Simulation summary

Compound & Case & Method & Remark & log₁₀ of the reaction probability per gas-surface collision at 300 °C, without blocking by the layer \\
\hline
*CH$_3$CH(CH$_3$)OH → *CH$_3$CH(CH$_2$)OH + *H on C$_2$H$_5$*-precovered Ru(0001), 4.9 C$_2$H$_5$* nm⁻² & surface cell area 1.02 nm² & harmonic transition-state theory on rev-vdW-DF2 & this method missed its lab check on clean surfaces' barriers; the layer has a lower arrangement that the search missed; the search may have missed a lower arrangement of the layer; any barrier to entering the layer is left out; may be too fast, as any rise to the separated fragments isn't counted & -6.9 \\
the reaction HCOOH* → HCOO* + H* on Mo(110) precovered with 2.7 N(CH3)2 per nm² & 1.12 nm² cell & harmonic transition-state theory on rev-vdW-DF2 & this method missed its lab check on clean surfaces' barriers; any barrier to entering the layer is left out & 0.0 \\
decomposition of SiH$_2$I$_2$* to SiH$_2$I* + I* over Co/Si-terminated CoSi(100) in the presence of preadsorbed atomic chlorine (8.5 atoms/nm²) & surface cell area 1.17 nm² & harmonic transition-state theory on RPBE//rev-vdW-DF2 & the saddle has no imaginary mode on a rigid slab; the surface itself rearranges; the layer rearranges into a higher form than its reference, and a lower one may exist; the barrier may be too low, as DFT didn't follow the whole path & -41.7 \\
reaction Si$_3$H$_8$* → SiH$_3$SiH$_2$* + SiH$_3$* on Si-terminated TaSi$_2$(10$\bar{1}$2) precovered with 7.9 CH$_3$ per nm² & surface cell area 1.53 nm² & harmonic transition-state theory on RPBE//rev-vdW-DF2 & the layer has a lower arrangement that the search missed; the surface itself rearranges; counts from the reactant's rearranged layer; the top may be too high, as its layer is in a higher form than the reactant's; any barrier to entering the layer is left out; further bonds break past the saddle & -28.6 \\
reaction IrCp(CO)2* → IrCp(CO)* + CO* on Ir(111) precovered with 3.7 NH per nm² & surface cell area 1.61 nm² & harmonic transition-state theory on r2SCAN+rVV10//rev-vdW-DF2 & the same calculation in rev-vdW-DF2 missed its lab check on clean surfaces' barriers; the layer has a lower arrangement that the search missed; the search may have missed a lower arrangement of the layer; may be too fast, as any rise to the separated fragments isn't counted & 0.0 \\
Al(CH$_3$)$_2$–H bond-breaking step AlH(CH$_3$)$_2$* → Al(CH$_3$)$_2$* + H* on Al-terminated RuAl(100) with 6.5 CH$_3$ nm⁻² preadsorbed & surface cell area 1.07 nm² & harmonic transition-state theory on RPBE//rev-vdW-DF2 & the barrier may be too high, as the path starts above the reactants' lowest state; the layer rearranges into a higher form than its reference, and a lower one may exist & -23.0 \\
NbBr$_4$–Br bond-breaking step NbBr$_5$* → NbBr$_4$* + Br* on Si-terminated NbSi$_2$(10$\bar{1}$2) with 6.5 CH$_3$ nm⁻² preadsorbed & surface cell area 1.53 nm² & harmonic transition-state theory on RPBE//rev-vdW-DF2 & the barrier may be far too high, as the path may not begin at the reactant's lowest pose; the surface itself rearranges; the layer rearranges into a higher form than its reference, and a lower one may exist; may include a further rebuilding of the surface; any barrier to entering the layer is left out; only an estimate, as no saddle converged; may be too fast, as any rise to the separated fragments isn't counted & -34.0 \\
hydrogen loss from adsorbed Si$_3$H$_8$ (Si$_3$H$_8$* → SiH$_3$SiH$_2$SiH$_2$* + H*) on the Si-terminated C54-TiSi$_2$(111) slab carrying 3.7 preadsorbed N(CH$_3$)$_2$/nm² & surface cell area 1.36 nm² & harmonic transition-state theory on optB88-vdW//rev-vdW-DF2 & the same calculation in rev-vdW-DF2 missed its lab check on clean surfaces' barriers; the surface itself rearranges; the layer rearranges into a higher form than its reference, and a lower one may exist; any barrier to entering the layer is left out & -10.4 \\